{"compound": "Al2CTe", "space_group": "R3m", "method": "DFT (PBE)", "remark": "doubtful: the gap is so narrow that the bands may be inverted", "hole effective mass m_h* harmonically averaged over directions [mₑ]": 0.276}
{"compound": "monoclinic O5WZr", "space_group": "#6", "system": "-1% equibiaxial strain in (001)", "method": "rev-vdW-DF2", "hole effective mass m_h* harmonically averaged over directions [mₑ]": 1.774, "ΔE vs. the undeformed cell [meV per atom]": 2.449, "⟨σ_∥⟩ (tension positive) [GPa]": -2.977}
{"compound": "CdZn3S3Se", "space_group": "P3m1", "method": "r2SCAN meta-GGA", "hole effective mass m_h* harmonically averaged over directions [mₑ]": 0.417}
{"compound": "tetragonal CsCuNa2S2", "space_group": "#99", "method": "DFT-LDA", "hole effective mass m_h* harmonically averaged over directions [mₑ]": 0.966}